Relaxed structures from a DFT study of a Si vacancy near the interface of SiO2 on relaxed Si0.25Ge0.75(001)

They can include metastable forms and reference structures, such as a clean host or a free molecule. Learned potentials proposed many of the starting structures, and made any amorphous part.

A periodic cell (Ge70H4O72Si65, charge +2), relaxed in r2SCAN:
211
Lattice="11.2212 0 0 0 11.2212 0 0.0683 0.5976 30.4881" pbc="T T T"
O 10.592 5.611 0.063
O 11.191 0.329 0.391
Ge 1.69 7.427 0.432
O 5.44 9.312 0.439
Ge 6.713 1.18 0.482
O 3.63 11.123 0.462
Si 4.83 4.859 0.709
Si 6.745 6.399 0.735
Si 1.037 1.498 0.801
Si 10.124 10.382 0.806
Si 9.693 4.526 0.865
Si 5.931 8.403 1.712
Si 2.821 0.38 1.831
Ge 5.706 2.953 1.919
Ge 2.932 5.846 1.872
Ge 8.38 0.206 2.03
Ge 0.14 8.644 1.955
Ge 11.112 3.068 2.099
Ge 8.375 5.765 2.337
Ge 4.22 1.629 3.339
Ge 1.503 4.43 3.341
Ge 4.327 7.297 3.278
Ge 7.095 9.845 3.337
Ge 1.613 10.034 3.31
Ge 9.906 7.294 3.437
Ge 9.753 1.628 3.496
Ge 7.053 4.211 3.576
Ge 5.631 0.111 4.728
Ge 0.079 0.159 4.763
Si 2.874 3.027 4.792
Ge 0.073 5.801 4.817
Ge 5.604 5.781 4.804
Si 2.951 8.641 4.774
Si 8.514 8.634 4.869
Si 8.472 2.959 5.005
Ge 7.044 1.511 6.219
Ge 1.475 1.612 6.161
Si 4.228 4.388 6.197
Si 9.895 4.391 6.226
Ge 1.522 7.241 6.151
Ge 7.102 7.173 6.178
Si 4.267 9.99 6.182
Si 9.902 10.015 6.201
Ge 2.878 0.166 7.605
Ge 0.064 2.997 7.626
Ge 5.634 2.982 7.615
Ge 2.876 5.798 7.626
Ge 8.49 5.761 7.645
Ge 0.069 8.612 7.614
Ge 5.676 8.612 7.595
Ge 8.512 0.163 7.651
Ge 1.477 4.381 9.041
Ge 4.279 7.217 9.038
Ge 9.865 7.212 9.043
Ge 7.103 9.972 9.04
Ge 4.247 1.589 9.053
Ge 9.873 1.626 9.085
Ge 7.093 4.323 9.074
Ge 1.484 9.986 9.063
Si 2.878 3.008 10.452
Ge 0.023 5.758 10.468
Ge 5.671 5.772 10.476
Si 2.902 8.602 10.481
Si 8.473 8.602 10.466
Ge 0.036 11.385 10.505
Ge 5.691 11.391 10.473
Si 8.503 2.989 10.565
Ge 1.486 1.631 11.84
Si 4.257 4.363 11.816
Ge 1.491 7.148 11.808
Si 4.298 9.99 11.822
Si 9.831 9.954 11.843
Ge 7.132 1.518 11.949
Si 9.844 4.443 11.934
Ge 7.081 7.223 11.864
Ge 5.715 3.072 13.236
Ge 0.038 8.566 13.168
Ge 2.974 11.447 13.197
Ge 11.239 2.997 13.284
Ge 2.834 5.679 13.254
Ge 5.616 8.581 13.295
Ge 8.532 5.962 13.399
Ge 8.448 11.162 13.452
Ge 1.496 9.996 14.437
Ge 4.391 1.627 14.646
Ge 4.135 7.168 14.643
Ge 9.832 1.567 14.692
Ge 7.059 4.516 14.728
Ge 1.462 4.31 14.77
Ge 9.948 7.455 14.921
Ge 7.059 9.573 15.017
Si 2.739 8.615 15.949
Si 8.45 3.047 16.031
Ge 0.113 11.321 15.962
Si 2.898 2.859 16.114
Ge 5.759 11.345 16.082
Ge 0.098 5.817 16.202
Ge 5.544 5.901 16.154
Si 10.435 9.312 16.896
Ge 3.772 10.388 17.13
Si 2.032 0.842 17.197
Si 6.906 7.655 17.227
Si 0.992 7.775 17.331
Si 7.223 1.565 17.358
Si 4.249 4.32 17.46
Ge 9.882 4.29 17.52
O 8.07 6.793 17.975
O 8.456 0.885 18.231
H 10.808 3.25 18.16
O 9.591 9.713 18.259
O 6.337 8.641 18.401
Si 5.557 2.684 18.578
O 3.274 5.109 18.557
H 3.919 10.019 18.598
O 1.85 0.824 18.848
O 4.348 1.648 18.987
Si 8.85 5.81 19.04
O 1.133 7.745 18.979
Si 9.008 10.931 19.199
O 0.844 5.262 19.675
O 9.965 6.76 19.749
Si 2.924 1.627 19.765
Si 2.331 4.661 19.812
O 2.252 3.076 19.878
O 6.25 3.192 19.944
Si 6.59 9.183 19.922
Si 0.338 6.768 20.015
O 7.708 10.34 19.96
O 7.935 5.165 20.217
O 10.106 11.541 20.243
O 5.183 9.746 20.509
Si 6.676 4.404 20.911
O 7.081 8 20.93
O 5.458 5.454 20.991
O 3.224 1.046 21.22
O 2.887 5.177 21.225
O 3.906 7.562 21.259
O 0.663 7.216 21.519
Si 4.148 6.032 21.719
Si 4.397 9.023 21.747
Si 10.591 11.368 21.804
O 10.136 9.86 22.131
O 0.962 11.469 22.131
O 3.129 9.872 22.239
O 6.959 3.681 22.32
Si 2.562 11.386 22.394
Si 6.926 7.989 22.555
O 9.837 1.189 22.789
O 5.532 8.771 22.902
O 6.92 6.472 23.097
Si 0.535 6.941 23.105
O 4.222 5.894 23.326
O 8.143 8.696 23.294
O 11.137 5.484 23.394
Si 9.668 9.122 23.477
O 3.085 0.708 23.826
Si 6.605 3.11 23.799
O 1.964 7.114 23.826
O 10.718 7.959 23.782
O 5.214 2.289 23.927
Si 9.342 1.941 24.14
O 9.884 3.441 24.115
O 7.732 2.022 24.19
Si 3.225 6.386 24.509
Si 10.17 4.943 24.569
Si 7.212 5.928 24.605
O 9.653 10.074 24.746
Si 4.132 1.466 24.814
O 6.588 4.433 24.76
O 8.816 5.812 24.761
O 2.77 5.103 25.364
O 9.864 1.253 25.518
O 3.981 7.44 25.464
O 3.271 2.537 25.653
O 6.583 7.014 25.652
Si 10.254 10.959 25.913
O 4.826 11.677 25.903
O 10.944 4.986 25.984
O 0.648 10.814 26.041
Si 3.242 3.958 26.389
Si 5.276 7.657 26.407
O 5.312 9.236 26.803
O 4.671 4.314 27.05
Si 4.568 10.646 27.143
O 9.627 10.411 27.313
O 2.958 10.476 27.283
Si 1.471 11.056 27.419
O 2.221 3.876 27.619
Si 10.739 5.045 27.57
O 1.37 1.405 27.761
O 5.128 6.814 27.79
O 9.244 5.573 27.938
O 10.982 3.565 28.221
Si 5.271 5.253 28.204
O 0.575 6.117 28.202
Si 1.23 2.878 28.378
O 6.809 4.773 28.377
Si 10.348 9.814 28.629
O 0.696 10.256 28.607
O 5.058 11.197 28.624
O 10.366 8.209 28.808
Si 8.098 5.442 29.061
Si 0.184 7.111 29.421
O 4.525 5.074 29.639
O 7.59 6.851 29.747
H 7.493 2.351 29.754
O 1.649 2.815 29.94
O 9.559 10.428 29.903
O 8.7 4.496 30.262
Si 5.136 11.347 30.251
H 2.781 9.056 30.444

A periodic cell (Ge70H4O72Si65), relaxed in r2SCAN:
211
Lattice="11.2212 0 0 0 11.2212 0 0.0683 0.5976 30.4881" pbc="T T T"
O 10.656 5.522 0.161
O 11.181 0.349 0.345
O 3.591 11.14 0.431
Ge 6.702 1.172 0.504
Ge 1.731 7.425 0.53
O 5.382 9.307 0.468
Si 4.831 4.828 0.706
Si 6.711 6.392 0.744
Si 0.99 1.527 0.842
Si 10.124 10.397 0.799
Si 9.663 4.483 0.921
Si 5.896 8.375 1.722
Si 2.784 0.386 1.815
Ge 5.692 2.933 1.919
Ge 2.943 5.793 1.89
Ge 8.372 0.174 2.025
Ge 0.122 8.654 1.953
Ge 11.046 3.021 2.167
Ge 8.332 5.749 2.341
Ge 4.2 1.595 3.327
Ge 1.477 4.391 3.348
Ge 4.324 7.245 3.299
Ge 7.072 9.81 3.322
Ge 1.6 10.024 3.313
Ge 9.891 7.273 3.422
Ge 9.713 1.563 3.548
Ge 7.031 4.176 3.589
Si 2.921 8.6 4.741
Ge 5.604 11.287 4.689
Ge 0.048 0.104 4.76
Si 2.844 2.978 4.763
Ge 5.584 5.716 4.799
Ge 0.046 5.77 4.782
Si 8.493 8.595 4.83
Si 8.436 2.914 5.002
Ge 1.449 1.562 6.135
Ge 7.085 7.131 6.138
Ge 1.485 7.197 6.133
Si 4.243 9.939 6.148
Ge 6.999 1.46 6.205
Si 4.187 4.33 6.181
Si 9.871 4.354 6.2
Si 9.864 9.957 6.191
Ge 5.645 8.544 7.522
Ge 2.849 11.329 7.541
Ge 0.034 2.947 7.562
Ge 5.587 2.918 7.571
Ge 2.825 5.731 7.569
Ge 8.467 5.723 7.584
Ge 0.021 8.544 7.571
Ge 8.466 11.323 7.603
Ge 4.198 1.52 9.014
Ge 9.845 1.567 9.012
Ge 1.439 4.307 9.003
Ge 7.052 4.291 8.994
Ge 4.249 7.14 8.966
Ge 9.832 7.139 9.025
Ge 1.454 9.922 8.994
Ge 7.058 9.889 8.985
Si 2.832 2.929 10.4
Si 8.475 2.962 10.424
Ge 5.608 5.688 10.395
Ge 11.213 5.668 10.415
Si 2.862 8.51 10.363
Si 8.413 8.525 10.401
Ge 5.633 11.29 10.389
Ge 11.239 11.324 10.398
Ge 1.497 7.055 11.726
Si 4.212 9.895 11.742
Si 9.81 9.895 11.715
Ge 1.436 1.549 11.792
Ge 7.053 1.532 11.753
Si 4.204 4.281 11.77
Ge 7.015 7.126 11.798
Si 9.801 4.341 11.859
Ge 11.244 8.483 12.996
Ge 2.892 11.317 13.139
Ge 11.196 2.909 13.222
Ge 5.661 2.962 13.154
Ge 2.836 5.618 13.223
Ge 5.469 8.41 13.22
Ge 8.498 11.309 13.173
Ge 8.396 5.754 13.281
Ge 1.402 9.869 14.392
Ge 6.823 10.041 14.378
Ge 4.31 1.515 14.563
Ge 9.926 7.216 14.598
Ge 9.824 1.501 14.689
Ge 1.446 4.184 14.697
Ge 6.927 4.378 14.699
Ge 4.158 6.956 14.774
Si 2.601 8.44 15.897
Si 8.37 2.94 15.976
Ge 11.135 11.053 15.964
Si 2.793 2.67 16.07
Ge 11.243 5.687 16.051
Ge 5.723 11.274 16.112
Ge 5.746 5.839 16.314
Si 9.973 8.918 16.414
Ge 3.697 10.191 17.039
Si 1.911 0.624 17.172
Si 4.298 4.139 17.229
Si 0.702 7.701 17.213
Si 7.259 1.481 17.433
Ge 9.745 4.294 17.424
H 10.682 3.289 18.116
Si 8.499 8.701 18.236
O 8.493 0.78 18.307
O 3.458 4.981 18.422
Si 5.485 2.555 18.531
O 8.341 7.109 18.511
H 3.938 9.811 18.496
O 6.961 9.256 18.581
O 1.823 0.676 18.839
O 4.362 1.407 18.924
O 0.784 7.685 18.876
Si 8.883 5.723 19.162
O 9.397 9.663 19.25
O 1.055 5.187 19.471
Si 8.906 11.178 19.648
Si 2.939 1.49 19.697
O 2.358 2.979 19.748
Si 2.517 4.558 19.657
O 5.834 3.273 19.952
Si 0.407 6.566 19.997
O 7.853 4.94 20.129
O 10.06 6.254 20.147
Si 6.657 9.624 20.148
O 10.066 0.724 20.489
O 5.098 9.84 20.532
O 7.514 10.971 20.495
Si 6.542 4.378 20.874
O 3.051 5.079 21.084
O 5.568 5.634 21.108
O 7.193 8.387 21.079
O 3.19 1.001 21.202
O 3.861 7.607 21.215
O 0.916 6.967 21.477
Si 4.14 6.084 21.681
Si 4.327 9.057 21.745
Si 10.58 11.559 21.992
O 10.049 10.048 22.162
O 6.861 3.622 22.267
O 3.034 9.861 22.259
O 0.948 11.567 22.281
Si 2.551 11.403 22.426
Si 6.923 8.219 22.673
O 5.437 8.846 22.938
O 9.872 1.323 23.047
Si 0.464 6.798 23.019
O 7.013 6.677 23.128
O 4.076 5.991 23.292
O 10.449 7.772 23.321
O 11.068 5.345 23.398
Si 9.656 9.148 23.43
O 8.052 9.006 23.508
O 3.124 0.7 23.844
Si 6.531 3.186 23.789
O 5.181 2.321 23.976
O 1.759 7.085 23.955
O 7.698 2.2 24.287
Si 9.279 1.968 24.399
Si 3.117 6.413 24.529
Si 7.189 6.012 24.599
O 9.986 3.376 24.654
O 6.454 4.566 24.652
Si 10.177 4.961 24.698
O 8.769 5.756 24.815
O 10.125 9.835 24.777
Si 4.122 1.471 24.86
O 2.784 5.088 25.378
O 3.907 7.466 25.466
O 9.544 1.008 25.669
O 3.231 2.522 25.696
O 6.538 7.067 25.662
O 4.822 11.686 25.943
O 11.019 5.306 26.028
Si 10.281 10.837 25.99
O 0.652 11.047 26.176
Si 3.263 3.957 26.416
Si 5.208 7.664 26.414
O 5.263 9.236 26.823
O 4.721 4.284 27.027
Si 4.556 10.659 27.19
O 9.655 10.148 27.313
O 2.949 10.502 27.344
Si 10.797 5.145 27.609
Si 1.486 11.124 27.557
O 2.29 3.91 27.684
O 5.069 6.792 27.776
O 1.48 1.442 27.999
O 9.295 5.638 27.981
O 11.02 3.605 28.115
Si 5.297 5.237 28.191
O 6.857 4.819 28.316
O 0.659 6.125 28.323
Si 1.26 2.961 28.457
O 5.079 11.2 28.649
Si 10.364 9.732 28.701
O 0.694 10.235 28.66
O 10.398 8.152 28.983
Si 8.121 5.47 29.074
O 4.571 5.019 29.623
Si 0.249 7.073 29.574
H 7.459 2.324 29.751
O 7.58 6.861 29.757
O 9.541 10.445 29.892
O 1.558 2.999 30.04
O 8.703 4.494 30.253
Si 5.122 11.351 30.286
H 2.802 9.041 30.481

A periodic cell (Ge70H4O72Si65, charge -1, net moment 1 μB), relaxed in r2SCAN:
211
Lattice="11.2212 0 0 0 11.2212 0 0.0683 0.5976 30.4881" pbc="T T T"
O 10.648 5.513 0.135
O 11.188 0.356 0.331
O 3.586 11.137 0.427
Ge 6.692 1.178 0.493
Ge 1.723 7.423 0.521
O 5.386 9.309 0.45
Si 4.828 4.836 0.712
Si 6.71 6.398 0.745
Si 10.126 10.406 0.784
Si 0.997 1.528 0.851
Si 9.661 4.484 0.92
Si 5.896 8.385 1.718
Si 2.787 0.383 1.82
Ge 5.69 2.939 1.92
Ge 2.941 5.803 1.893
Ge 0.118 8.661 1.945
Ge 8.372 0.185 2.011
Ge 11.049 3.028 2.166
Ge 8.336 5.757 2.339
Ge 4.2 1.601 3.331
Ge 4.327 7.258 3.297
Ge 7.074 9.824 3.317
Ge 1.598 10.027 3.314
Ge 1.477 4.402 3.353
Ge 9.892 7.283 3.425
Ge 9.711 1.57 3.545
Ge 7.031 4.185 3.589
Si 2.927 8.611 4.745
Ge 5.61 11.301 4.694
Ge 0.048 0.115 4.761
Si 2.845 2.99 4.767
Ge 5.587 5.729 4.802
Ge 0.051 5.785 4.789
Si 8.496 8.611 4.831
Si 8.438 2.925 5.002
Ge 1.448 1.574 6.138
Ge 1.495 7.211 6.141
Ge 7.084 7.153 6.141
Ge 7.004 1.475 6.213
Si 4.19 4.344 6.188
Si 9.87 4.368 6.202
Si 4.246 9.955 6.153
Si 9.87 9.967 6.2
Ge 5.645 8.564 7.535
Ge 2.854 11.348 7.545
Ge 5.591 2.936 7.579
Ge 0.031 2.96 7.566
Ge 2.833 5.747 7.584
Ge 8.472 5.75 7.582
Ge 0.045 8.569 7.582
Ge 8.468 11.332 7.611
Ge 4.205 1.531 9.023
Ge 9.844 1.577 9.02
Ge 1.44 4.316 9.008
Ge 7.055 4.327 8.991
Ge 4.25 7.166 8.99
Ge 9.848 7.162 9.022
Ge 1.478 9.942 9.02
Ge 7.057 9.908 9.006
Si 2.838 2.945 10.402
Si 8.461 2.984 10.408
Ge 5.623 5.724 10.412
Ge 11.219 5.684 10.414
Si 2.889 8.544 10.413
Si 8.442 8.548 10.403
Ge 0.025 11.344 10.413
Ge 5.625 11.31 10.411
Ge 7.05 1.572 11.744
Ge 1.49 7.076 11.74
Si 9.804 9.937 11.74
Ge 1.458 1.556 11.807
Si 4.204 4.311 11.768
Si 9.802 4.34 11.841
Ge 7.058 7.151 11.809
Si 4.265 9.892 11.823
Ge 11.211 8.474 13.017
Ge 5.63 2.981 13.148
Ge 8.455 11.38 13.136
Ge 11.213 2.942 13.21
Ge 2.862 5.666 13.231
Ge 2.882 11.313 13.178
Ge 8.418 5.744 13.269
Ge 5.637 8.499 13.281
Ge 1.384 9.824 14.422
Ge 4.287 1.546 14.587
Ge 9.843 1.514 14.647
Ge 9.888 7.203 14.639
Ge 7.158 9.944 14.623
Ge 1.434 4.244 14.692
Ge 6.924 4.38 14.681
Ge 4.276 6.988 14.725
Si 8.386 2.954 15.943
Si 2.733 8.448 15.87
Si 9.085 9.134 15.912
Ge 11.002 10.935 15.929
Si 2.709 2.667 16.045
Ge 5.726 11.344 16.024
Ge 11.253 5.749 16.093
Ge 5.727 5.792 16.329
Ge 3.733 10.25 17.01
Si 1.834 0.59 17.155
Si 4.213 4.124 17.201
Si 0.978 7.634 17.237
Si 7.22 1.52 17.386
Ge 9.745 4.313 17.411
H 10.673 3.309 18.117
Si 8.33 8.702 18.092
O 8.443 0.808 18.28
O 3.363 4.967 18.4
O 8.297 7.111 18.4
Si 5.456 2.585 18.494
H 3.938 9.861 18.474
O 6.824 9.212 18.599
O 1.818 0.657 18.829
O 0.987 7.617 18.902
O 4.374 1.416 18.953
O 9.322 9.634 19.049
Si 8.872 5.77 19.111
O 0.982 5.108 19.551
Si 8.883 11.132 19.553
Si 2.936 1.462 19.689
Si 2.474 4.524 19.664
O 2.35 2.946 19.791
O 5.84 3.344 19.892
Si 0.421 6.551 19.998
O 7.869 5.016 20.143
O 10.049 6.383 20.057
Si 6.62 9.605 20.164
O 10.073 0.618 20.416
O 7.532 10.924 20.466
O 5.081 9.861 20.604
Si 6.543 4.423 20.837
O 3.046 5.078 21.067
O 5.562 5.671 21.104
O 7.166 8.372 21.1
O 3.169 0.943 21.193
O 3.833 7.615 21.231
O 0.893 6.942 21.496
Si 4.124 6.087 21.669
Si 4.309 9.051 21.789
Si 10.552 11.492 21.934
O 10.046 9.974 22.133
O 6.832 3.638 22.229
O 3.013 9.838 22.325
O 0.913 11.532 22.269
Si 2.517 11.382 22.428
Si 6.911 8.204 22.691
O 9.81 1.261 22.969
Si 0.441 6.762 23.03
O 5.421 8.812 22.979
O 7.024 6.66 23.14
O 4.053 5.979 23.283
O 10.405 7.71 23.336
O 11.061 5.301 23.403
Si 9.648 9.108 23.424
O 8.041 8.998 23.525
Si 6.499 3.18 23.741
O 3.074 0.716 23.842
O 5.148 2.314 23.939
O 1.73 7.063 23.972
O 7.664 2.182 24.224
Si 9.241 1.919 24.325
Si 3.101 6.399 24.524
O 9.973 3.312 24.593
O 6.424 4.542 24.634
Si 7.177 5.979 24.602
Si 10.161 4.897 24.689
Si 4.101 1.467 24.842
O 8.752 5.689 24.827
O 10.168 9.799 24.753
O 2.776 5.073 25.376
O 3.896 7.449 25.462
O 9.487 0.957 25.599
O 3.235 2.514 25.709
O 6.527 7.036 25.666
O 4.816 11.674 25.913
O 10.999 5.219 26.027
Si 10.27 10.822 25.957
O 0.629 11.092 26.162
Si 3.258 3.952 26.42
Si 5.198 7.652 26.407
O 5.252 9.229 26.804
O 4.713 4.287 27.033
Si 4.544 10.654 27.167
O 9.65 10.136 27.286
O 2.935 10.502 27.303
Si 1.477 11.132 27.537
Si 10.785 5.12 27.614
O 2.28 3.91 27.684
O 5.057 6.795 27.779
O 1.49 1.44 28.009
O 9.284 5.62 27.978
O 11.018 3.592 28.153
Si 5.287 5.241 28.198
O 6.845 4.821 28.319
O 0.642 6.128 28.295
Si 1.266 2.957 28.475
O 0.69 10.228 28.628
O 5.057 11.195 28.63
Si 10.358 9.731 28.68
O 10.389 8.152 28.969
Si 8.112 5.467 29.078
O 4.561 5.025 29.627
Si 0.243 7.072 29.557
H 7.441 2.329 29.733
O 7.577 6.863 29.753
O 9.547 10.46 29.868
O 1.584 2.997 30.051
O 8.692 4.493 30.257
Si 5.114 11.352 30.273
H 2.789 9.036 30.456

A periodic cell (Ge70H4O72Si65, charge -1, net moment 1 μB), relaxed in r2SCAN:
211
Lattice="11.2212 0 0 0 11.2212 0 0.0683 0.5976 30.4881" pbc="T T T"
O 10.65 5.515 0.138
O 11.177 0.351 0.338
O 3.585 11.144 0.423
Ge 6.696 1.177 0.503
Ge 1.723 7.426 0.528
O 5.379 9.309 0.458
Si 4.827 4.834 0.709
Si 6.705 6.398 0.743
Si 0.987 1.528 0.841
Si 10.119 10.401 0.801
Si 9.659 4.485 0.917
Si 5.891 8.382 1.721
Si 2.781 0.389 1.814
Ge 5.688 2.939 1.922
Ge 2.939 5.799 1.893
Ge 8.367 0.18 2.026
Ge 0.118 8.659 1.954
Ge 11.044 3.026 2.163
Ge 8.332 5.755 2.336
Ge 4.195 1.6 3.329
Ge 4.323 7.255 3.299
Ge 7.064 9.817 3.323
Ge 1.598 10.031 3.314
Ge 1.472 4.398 3.352
Ge 9.889 7.278 3.427
Ge 9.71 1.57 3.549
Ge 7.03 4.184 3.59
Si 2.922 8.61 4.745
Ge 5.602 11.298 4.696
Ge 0.046 0.113 4.763
Si 2.84 2.986 4.767
Ge 5.584 5.726 4.802
Ge 0.045 5.778 4.789
Si 8.489 8.603 4.831
Si 8.434 2.922 5.004
Ge 1.446 1.569 6.142
Ge 7.086 7.141 6.145
Ge 1.487 7.21 6.137
Ge 6.998 1.471 6.213
Si 4.185 4.341 6.185
Si 9.868 4.361 6.206
Si 4.242 9.951 6.156
Si 9.859 9.965 6.194
Ge 5.65 8.561 7.529
Ge 5.584 2.933 7.577
Ge 0.029 2.953 7.571
Ge 2.829 5.747 7.576
Ge 8.464 5.729 7.592
Ge 0.024 8.561 7.571
Ge 2.845 11.34 7.552
Ge 8.465 11.333 7.611
Ge 4.202 1.529 9.021
Ge 9.841 1.573 9.029
Ge 1.44 4.318 9.003
Ge 7.053 4.3 9.007
Ge 4.254 7.162 8.975
Ge 9.834 7.155 9.023
Ge 1.446 9.932 9.007
Ge 7.059 9.904 9.004
Si 2.83 2.942 10.399
Si 8.456 2.956 10.441
Ge 5.625 5.719 10.405
Ge 11.212 5.677 10.411
Si 2.876 8.54 10.371
Si 8.431 8.54 10.412
Ge 5.63 11.311 10.402
Ge 11.225 11.327 10.422
Ge 1.499 7.076 11.713
Ge 7.091 1.492 11.792
Ge 1.436 1.56 11.796
Si 4.216 4.301 11.758
Ge 7.007 7.176 11.818
Si 4.225 9.901 11.764
Si 9.784 9.924 11.763
Si 9.8 4.345 11.854
Ge 0.029 8.492 12.993
Ge 5.637 2.94 13.12
Ge 2.9 11.342 13.137
Ge 11.18 2.907 13.225
Ge 2.827 5.615 13.209
Ge 5.599 8.591 13.248
Ge 8.438 5.81 13.261
Ge 8.368 11.204 13.261
Ge 1.413 9.883 14.386
Ge 4.333 1.511 14.59
Ge 9.79 1.46 14.642
Ge 7.019 4.325 14.607
Ge 4.151 7.108 14.623
Ge 10.002 7.184 14.626
Ge 1.447 4.178 14.694
Ge 7.207 9.628 14.814
Si 2.629 8.476 15.902
Ge 11.114 11.04 15.949
Si 2.752 2.634 16.022
Si 8.392 2.916 15.986
Ge 5.504 5.623 15.998
Ge 5.757 11.242 15.967
Ge 0.094 5.682 16.085
Si 9.967 8.876 16.387
Ge 3.752 10.236 17.011
Si 1.899 0.595 17.157
Si 4.214 4.066 17.249
Si 0.752 7.71 17.21
Si 7.209 1.437 17.376
Ge 9.762 4.298 17.413
H 10.662 3.289 18.15
Si 8.461 8.682 18.176
O 8.448 0.761 18.288
O 3.415 4.961 18.424
Si 5.492 2.536 18.515
O 8.248 7.083 18.452
H 3.941 9.835 18.471
O 6.925 9.24 18.558
O 1.816 0.666 18.83
O 0.876 7.688 18.882
O 4.357 1.42 18.957
Si 8.873 5.742 19.127
O 9.353 9.633 19.219
O 1.012 5.174 19.51
Si 8.874 11.151 19.612
Si 2.92 1.482 19.693
Si 2.476 4.544 19.667
O 2.322 2.966 19.766
O 5.879 3.282 19.916
Si 0.406 6.594 19.981
O 10.043 6.355 20.077
Si 6.634 9.605 20.124
O 7.88 4.971 20.155
O 10.042 0.684 20.467
O 5.079 9.828 20.529
O 7.495 10.946 20.485
Si 6.558 4.384 20.856
O 3.036 5.068 21.085
O 5.557 5.624 21.089
O 7.163 8.365 21.062
O 3.163 0.99 21.203
O 3.844 7.594 21.215
O 0.891 6.978 21.478
Si 4.133 6.07 21.669
Si 4.31 9.048 21.738
Si 10.555 11.529 21.967
O 10.046 10.011 22.152
O 6.85 3.623 22.257
O 3.016 9.848 22.262
O 0.921 11.552 22.28
Si 2.526 11.39 22.421
Si 6.903 8.204 22.654
O 5.42 8.833 22.933
O 9.833 1.286 23.026
Si 0.453 6.791 23.016
O 6.995 6.663 23.119
O 4.074 5.975 23.283
O 11.06 5.334 23.387
O 10.438 7.756 23.353
Si 9.638 9.13 23.427
O 8.035 8.987 23.49
O 3.101 0.691 23.841
Si 6.514 3.181 23.774
O 1.753 7.069 23.949
O 5.165 2.31 23.96
O 7.681 2.197 24.28
Si 9.262 1.952 24.375
Si 3.114 6.4 24.516
O 9.981 3.357 24.613
O 6.43 4.556 24.645
Si 7.172 6 24.588
Si 10.164 4.942 24.68
Si 4.108 1.461 24.848
O 8.752 5.73 24.799
O 10.087 9.832 24.774
O 2.783 5.077 25.37
O 3.901 7.456 25.454
O 9.533 1.009 25.658
O 3.227 2.512 25.695
O 6.53 7.058 25.655
O 4.816 11.677 25.93
O 10.998 5.282 26.016
Si 10.263 10.835 25.982
O 0.637 11.034 26.161
Si 3.257 3.948 26.413
Si 5.199 7.657 26.405
O 5.248 9.229 26.815
O 4.711 4.274 27.031
Si 4.546 10.656 27.182
O 9.641 10.155 27.312
O 2.938 10.507 27.33
Si 1.471 11.123 27.542
Si 10.782 5.146 27.601
O 2.275 3.907 27.673
O 5.057 6.786 27.766
O 1.454 1.444 27.974
O 9.281 5.64 27.971
O 11.007 3.609 28.118
Si 5.287 5.234 28.192
O 6.848 4.819 28.311
O 0.645 6.135 28.3
Si 1.246 2.959 28.452
O 0.685 10.236 28.649
O 5.069 11.198 28.64
Si 10.354 9.736 28.699
O 10.389 8.155 28.974
Si 8.111 5.472 29.072
O 4.563 5.022 29.623
Si 0.244 7.076 29.563
H 7.45 2.324 29.744
O 7.569 6.864 29.75
O 9.536 10.45 29.89
O 1.557 2.989 30.029
O 8.695 4.497 30.247
Si 5.117 11.354 30.282
H 2.79 9.039 30.465
